Within DFT-r2SCAN, the (100) surface of CsNdP4O12 (space group P21) (ending in O over O and P, from the bulk band edges) (remark: 4f levels left out) is found to have a VBM depth below vacuum of 8.5 eV.

trirutile-type Al₂TeO₆ (110) (terminated by 3 O over Al₄Te₂O₆, from the bulk band edges) was studied in DFT-r2SCAN, where its E_vac − E_CBM equals 5.4 eV.

Within r2SCAN with HSE06 band edges, a hydrogen interstitial defect in CaGeO₃ (space group I4₁/a, #88) (in the growth that favours it most) is found to have a defect formation energy ΔHD,q (q = +1, EF = EV) of -2.40 eV and a defect formation energy ΔHD,q (q = -1, EF = EV) of 6.07 eV.

CaFeSi₂O₆ (space group C2/c, #15) was studied in r2SCAN+U, where its E above hull equals 0.0 meV/atom and its calculated density equals 3.64 g cm⁻³. As measured, it has a density of 3.62 g/cm³ (hedenbergite, monoclinic).

SrIrSi₂ (010) (space group Cmcm, #63) (terminated by Sr over Ir and, on the other side, terminated by Si over Si) was studied in DFT-r2SCAN, where its mean surface energy γ equals 1.43 J/m^2 and its mean tensile surface stress averaged over in-plane directions equals 1.1 N/m.

Within r2SCAN with HSE06 band edges, substitutional nitrogen on the arsenic site in Ca₃Ge₂As₄ (space group P2₁/c, #14) (site 4e at 0.03 0.69 0.22) is found to have an emission bandwidth at 300 K for hole capture by a center of charge -2 of 0.33 eV.

Within DD-RSH-CAM, interstitial H in Hf3O3N2 (space group Cm) (remark: further charges may be stable) is found to have a transition level (−/+) above Ev of 3.48 eV and a transition level (−/+) below Ec of 1.75 eV.

A vacancy on the silicon sublattice in HP-clinoenstatite MgSiO₃ was studied in r2SCAN with HSE06 band edges, where its transition level (4−/3−) above Ev equals 4.95 eV and its transition level (4−/3−) below Ec equals 1.68 eV.

Within DFT-r2SCAN, Ba2Nb5O9 (space group P4/mmm) is found to have a formation energy per atom of -2.8 eV atom⁻¹.

GeIr₂Se₅ (space group P2/m, #10) was studied in DFT-HSE06, where its calculated electronic band gap of a single layer equals 1.68 eV.

YSI (space group Pmmn, #59) was studied in r2SCAN+rVV10, where its exfoliation energy normalised by in-plane area equals 11.6 meV/Å^2, its E_exfol/atom equals 43 meV/atom, its monolayer ionization energy equals 6.94 eV and its electron affinity of the monolayer equals 3.73 eV.

Within r2SCAN with HSE06 band edges, a lithium-on-indium antisite in Li₄InAsO₆ (space group C2, #5) (in the growth that favours it most) is found to have a defect formation energy ΔHD,q (q = 0, EF = EV) of 2.77 eV, a defect formation energy ΔHD,q (q = -1, EF = EV) of 2.97 eV and a defect formation energy ΔHD,q (q = -2, EF = EV) of 4.89 eV.

As on Sn's site in rutile SnO2 (space group P42/mnm) was studied in r2SCAN with HSE06 band edges, where its donor ionization energy (0/+) equals 0.02 eV.

Within DFT-HSE06, a vacancy on the strontium sublattice in calcium ferrite-type SrIn₂O₄ is found to have a triple donor level (2+/3+) above Ev of 0.42 eV, a triple donor level (2+/3+) below Ec of 3.06 eV, a double donor level (+/2+) above Ev of 0.72 eV, a double donor level (+/2+) below Ec of 2.76 eV, a donor level (0/+) above Ev of 0.87 eV and a donor ionization energy (0/+) of 2.61 eV.

Within r2SCAN+rVV10, Li₂SeBr₆ (space group P-31m, #162) is found to have an electron affinity of the monolayer of 4.70 eV, a layer thickness d (between outermost atomic centres) of 3.00 Å, a monolayer strain on release from the crystal of 0.3 %, an interlayer d-spacing of the bulk of 6.27 Å and a closest interlayer contact distance of 3.89 Å.

Within r2SCAN+rVV10 with HSE06 band edges, a vacancy on the hafnium sublattice in Tl₂HfSe₃ (space group P2₁/m, #11) (in the growth that favours it most) (remark: further charges may be stable) is found to have a defect formation energy ΔHD,q (q = 0, EF = EV) of 1.11 eV and a defect formation energy ΔHD,q (q = -4, EF = EV) of 1.58 eV.

Within DFT-HSE06, C on Si's site next to O on N's site in beta-Si3N4 (space group P63/m) (remark: some electrons of C_Si–O_N(-3) may be the host's own; the host may rearrange around O_N(-1)) is found to have a binding energy ((C_Si-O_N)³⁻ from C_Si²⁻ + O_N⁻, positive = bound) of 1.42 eV.

Substitutional phosphorus on the selenium site in BiRhSe (space group P2₁3, #198) was studied in r2SCAN with HSE06 band edges, where its acceptor ionization energy (−/0) equals 0.00 eV and its acceptor level (−/0) below Ec equals 0.70 eV.

SnIrS (010) (space group P2₁/c, #14) (terminated by Sn over S) was studied in DFT-r2SCAN, where its Δz of surface Sn (positive away from the slab center) equals 0.17 Å.

BaSrPt (space group C2/m, #12) was studied in r2SCAN+rVV10, where its formation energy per atom equals -0.6 eV atom⁻¹.

CoAuS₂ (01-15) (space group R-3m, #166) (terminated by a half-occupied layer of Au over S, from the bulk band edges) was studied in DFT-r2SCAN, where its E_vac − E_CBM equals 4.9 eV.

As on Cu's site in Cu6As4S9 (space group P1) (site 1a at 0.13 0.05 0.4, in the growth that favours it most) was studied in r2SCAN with HSE06 band edges (remark: further charges may be stable), where its defect formation energy at mid-gap equals 2.32 eV.

Within DFT-r2SCAN, hole self-trapping in Zn₂VN₃ (space group Cmc2₁, #36) (remark: no self-trapped carrier was found) is found to have a polaron binding energy of 0.00 eV.

Within r2SCAN with HSE06 band edges, an arsenic-on-germanium antisite in Na₈GeAs₄ (space group Fd-3m, #227) (in the growth that favours it most) (remark: further charges may be stable) is found to have a defect formation energy at mid-gap of 0.32 eV.